Calculated properties

r2SCAN+rVV10 predicts that one Ar atom in amorphous La2Si2O7 (at one cell's bottleneck, in a ring of 3 La, 2 Si and 5 O atoms, centred 1.73 Å from the nearest atom of the undisturbed glass, closest contact Ar to La 2.68 Å) (remark: not checked against measurements; a learned potential made the glass; bonds of the glass change; one of the path's saddles is unconfirmed, so the barrier may be too low) has an overall permeation barrier along the optimal minimum-energy path (MEP) through the glass, referenced to the isolated gas species of 2.61 eV, a diffusion barrier (highest point on the lowest-barrier path through the glass, relative to the lowest-energy site) of 1.97 eV and a ZPE-corrected minus uncorrected permeation barrier of 0.03 eV.
r2SCAN on r2SCAN+rVV10 geometries gives one NH3 molecule in amorphous As2Se3 (at one cell's bottleneck, centred 1.48 Å from the nearest atom of the undisturbed glass, closest contact H to Se 2.31 Å) (remark: not checked against measurements; a learned potential made the glass; one of the path's saddles is unconfirmed, so the barrier may be too low; a lower path may be missing) an overall permeation barrier along the optimal minimum-energy path (MEP) through the glass, referenced to the isolated gas species of 0.82 eV and a diffusion barrier (highest point on the lowest-barrier path through the glass, relative to the lowest-energy site) of 1.12 eV.
rev-vdW-DF2 on r2SCAN+rVV10 geometries gives one N2 molecule in ZrSiO4 (amorphous) (at one cell's bottleneck, in a ring of 3 Zr, 4 Si and 7 O atoms, centred 1.59 Å from the nearest atom of the undisturbed glass, closest contact N to O 2.41 Å) (remark: not checked against measurements; a learned potential made the glass) an overall permeation barrier along the optimal minimum-energy path (MEP) through the glass, referenced to the isolated gas species of 2.72 eV and a diffusion barrier (highest point on the lowest-barrier path through the glass, relative to the lowest-energy site) of 2.81 eV.
r2SCAN+rVV10 gives one Ne atom in GeSe2 (amorphous) (at one cell's bottleneck, in a ring of 10 Ge and 10 Se atoms, centred 2.5 Å from the nearest atom of the undisturbed glass, closest contact Ne to Se 2.78 Å) (remark: not checked against measurements; a learned potential made the glass) an overall permeation barrier along the optimal minimum-energy path (MEP) through the glass, referenced to the isolated gas species of 0.20 eV, a diffusion barrier (highest point on the lowest-barrier path through the glass, relative to the lowest-energy site) of 0.32 eV and a ZPE-corrected minus uncorrected permeation barrier of 0.02 eV.
PBE0-D3(BJ) on r2SCAN+rVV10 geometries predicts that one Ar atom in Y2Si2O7 (amorphous) (at one cell's bottleneck, in a ring of 2 Y, 3 Si and 5 O atoms, centred 1.6 Å from the nearest atom of the undisturbed glass, closest contact Ar to O 2.55 Å) (remark: not checked against measurements; a learned potential made the glass; bonds of the glass change; a lower path may be missing) has an overall permeation barrier along the optimal minimum-energy path (MEP) through the glass, referenced to the isolated gas species of 3.12 eV and a diffusion barrier (highest point on the lowest-barrier path through the glass, relative to the lowest-energy site) of 2.60 eV.
r2SCAN+rVV10 gives one H2O molecule in Na2Si2O5 (amorphous) (at one cell's bottleneck, in a ring of 4 Na, 2 Si and 6 O atoms, centred 1.45 Å from the nearest atom of the undisturbed glass, closest contact H to O 1.53 Å) (remark: not checked against measurements; a learned potential made the glass; bonds of the glass change; for the intact gas, which may also react with the glass; a lower path may be missing) an overall permeation barrier along the optimal minimum-energy path (MEP) through the glass, referenced to the isolated gas species of -0.33 eV, a diffusion barrier (highest point on the lowest-barrier path through the glass, relative to the lowest-energy site) of 1.01 eV and a ZPE-corrected minus uncorrected permeation barrier of 0.10 eV.
rev-vdW-DF2 on r2SCAN+rVV10 geometries gives one N2 molecule in TiSi2O6 (amorphous) (at one cell's bottleneck, in a ring of 3 Ti, 3 Si and 6 O atoms, centred 2.08 Å from the nearest atom of the undisturbed glass, closest contact N to O 2.59 Å) (remark: not checked against measurements; a learned potential made the glass) an overall permeation barrier along the optimal minimum-energy path (MEP) through the glass, referenced to the isolated gas species of 1.30 eV and a diffusion barrier (highest point on the lowest-barrier path through the glass, relative to the lowest-energy site) of 1.58 eV.
r2SCAN+rVV10 gives one Kr atom in carbon-doped oxide (SiCOH) with one CH3 per Si (amorphous Si22C22O33H66 model) (remark: not checked against measurements; the glass is a bond-switching model; in some cells the gas only turns or shifts at the saddle, or the top is approximate, as no saddle converged, or what the saddle joins is unconfirmed, or the barrier is only a lower bound for its path, or one of the path's saddles is unconfirmed, so the barrier may be too low) a median percolation barrier for permeation through 5 glass cells, each measured from the free gas of 0.32 eV, a ZPVE-corrected permeation energy barrier (top of the easiest percolation path through the glass, free gas taken as zero, median over 5 cells) of 0.33 eV, a median diffusion barrier over 5 cells (highest point on the lowest-barrier path through the glass, relative to the lowest-energy site) of 0.57 eV and a ZPVE-corrected diffusion energy barrier (top of the easiest percolation path through the glass, lowest-energy site taken as zero, median over 5 cells) of 0.57 eV.